Calculated properties

crystal  case  method  shift of the vacuum level from the unmodified surface, relative to the potential deep in the slab [eV]
α-cristobalite SiO2(101) with 4.9 F per nm², after replacing 0.6 O per nm² by 2 F each  1.63 nm² cell  rev-vdW-DF2//r2SCAN+rVV10  0.03